Simulation summary

The (101) surface of Zn2ZrTiN4 [Pc] was studied in r2SCAN, where its surface energy equals 1.39 J/m2.

Within r2SCAN, the (203) face of HfZr5N8 [No. 8] (remark: may be polar) is found to have a surface energy of 1.76 J/m2.

Within r2SCAN, the (0001) face of AgInP4S6 [No. 143] (remark: perhaps lowered by a distortion) is found to have a surface energy of 0.03 J/m2.

The (110) surface of Ta2WSi6 [I4/mmm] was studied in r²SCAN+rVV10, where its surface energy equals 2.65 J/m2.

Within r²SCAN+rVV10, the (0001) face of Ba3Pd2Cu2 [No. 166] is found to have a surface energy of 0.26 J/m2.

The (001) surface of Cu6Ge19O32 [P2/m] was studied in r2SCAN, where its surface energy equals 0.39 J/m2.

The (0001) face of Fe3CoSi4 [No. 144] was studied in r2SCAN, where its surface energy equals 2.23 J/m2.

Within r²SCAN+rVV10, the (100) face of NaSiAsS [No. 38] is found to have a surface energy of 0.12 J/m2.

Within r2SCAN, the (112) face of SrCuSF [No. 129] is found to have a surface energy of 0.68 J/m2.

Within r2SCAN, the (11-1) surface of AlCr(BO3)2 [C2/m] is found to have a surface energy of 1.18 J/m2.

The (11-1) face of YThB5 [No. 7] was studied in r2SCAN, where its surface energy equals 1.54 J/m2.

Within r²SCAN+rVV10, the (110) face of Li2CaB3 [No. 63] is found to have a surface energy of 0.87 J/m2.